Formula & Space group & System & Method & Remark & Isotropic ⁹¹Zr HFCC [MHz] \\
\hline
ordered Hf$_{0.5}$Zr$_{0.5}$O$_{2}$ & Pc, #7 & gallium–lanthanum complex (Ga$_{Hf}$–La$_{Zr}$), polar orthorhombic phase, Hf and Zr in alternate (001) planes, charge -1, spin 1/2, about C1 symmetry, nucleus: Zr with 7 O at 2.05 to 2.30 Å, 2.15 Å from the atom with the most spin & r²SCAN on HSE06 geometries & this charge is never the stable one; the isotropic part is numerically unsure by about 3 MHz; the isotropic part lacks core polarization; in a test radical the isotropic part was over 25% off the all-electron value & 11.9 \\
monoclinic ZrO2 & P21/c & Ru on Zr's site, charge 0, spin 1, about C1 symmetry, nucleus: Zr with 7 O at 2.06 to 2.30 Å, 3.34 Å from the atom with the most spin & PBEsol on HSE06 geometries & hardly checked against measurements for such a metal; the isotropic part is numerically unsure by about 3 MHz; the isotropic part lacks core polarization & -8.51 \\